Computed values

Formula  Case  Method  Remark  Harmonic Gibbs free energy of adsorption at 10 Pa and 200 °C [eV]  Harmonic Gibbs free energy of adsorption at 10 Pa and 300 °C [eV]  Harmonic Gibbs free energy of adsorption at 10 Pa and 400 °C [eV]
WO2I2 adsorbed on W(110)  -  RPBE//rev-vdW-DF2  the same calculation in rev-vdW-DF2 missed its lab check on binding energies; some starts fell apart, so it may be short-lived  -2.01  -1.72  -1.42
AlH2(dmap) adsorbed on Al/Ni-terminated NiAl(110)  dmap: 1-dimethylamino-2-propoxide  optB88-vdW//rev-vdW-DF2  the same calculation in rev-vdW-DF2 missed its lab check on binding energies  -0.77  -0.48  -0.21
PhMe adsorbed on Mo(110)  -  rev-vdW-DF2  this method missed its lab check on binding energies  -1.22  -0.93  -0.64
C2H2 on Ni/Si-terminated NiSi(111)  -  r2SCAN+rVV10//rev-vdW-DF2  the same calculation in rev-vdW-DF2 missed its lab check on binding energies  -1.87  -1.60  -1.34
CH4 adsorbed on Co(0001)  -  optB88-vdW//rev-vdW-DF2  the same calculation in rev-vdW-DF2 missed its lab check on binding energies  0.63  0.78  0.93
SiCl3CH3 on Ir(111)  -  rev-vdW-DF2  this method missed its lab check on binding energies  0.68  0.92  1.15
N(CH3)3 on Ni(111)  -  rev-vdW-DF2  this method missed its lab check on binding energies  0.18  0.44  0.69
C2H6* on Si-terminated TiSi2(021) (C49 phase, cell with a < c < b)  -  optB88-vdW//rev-vdW-DF2  the same calculation in rev-vdW-DF2 missed its lab check on binding energies  0.67  0.85  1.03
iodine adatom on the (100) face of TiN with both nitrogen and titanium in the terminating layer  -  r2SCAN+rVV10//rev-vdW-DF2  the same calculation in rev-vdW-DF2 missed its lab check on binding energies  -2.25  -2.05  -1.85
surface-bound NO on silicon-terminated NbSi2(10-12)  -  rev-vdW-DF2  this method missed its lab check on binding energies; the surface itself rearranges; some starts fell apart, so it may be short-lived  -1.60  -1.34  -1.09
CuI on Cu(111)  -  rev-vdW-DF2  this method missed its lab check on binding energies  -1.41  -1.18  -0.94
AlF3 adsorbed on Al-terminated γ-TiAl(110)  -  RPBE//rev-vdW-DF2  the same calculation in rev-vdW-DF2 missed its lab check on binding energies  -0.39  -0.14  0.11
SiH4 adsorbed on Si/Ti-terminated Ti5Si3(0001)  -  r2SCAN+rVV10//rev-vdW-DF2  the same calculation in rev-vdW-DF2 missed its lab check on binding energies; run without spin, with rev-vdW-DF2's change with spin added; the program warned about an electronic state  -1.39  -1.15  -0.90
Ru(CH2CHCHCH2)(PhEt) adsorbed on Ru(10-11)  PhEt: ethylbenzene  optB88-vdW//rev-vdW-DF2  the same calculation in rev-vdW-DF2 missed its lab check on binding energies  -3.54  -3.24  -2.95
adsorbed Al(C2H5)2Cl on Al-terminated θ-CuAl2(001)  -  rev-vdW-DF2  this method missed its lab check on binding energies  -0.16  0.11  0.37
atomic Cl adsorbed on Si-terminated Mo5Si3(110)  -  RPBE//rev-vdW-DF2  the same calculation in rev-vdW-DF2 missed its lab check on binding energies  -2.33  -2.12  -1.91